Simulation summary

- gaseous AlF2(CH3): ωB97M-V//r2SCAN+rVV10 (remark: only r2SCAN+rVV10 has a lab check's verdict) dimerization energy per dimer, negative if bound -2.03 eV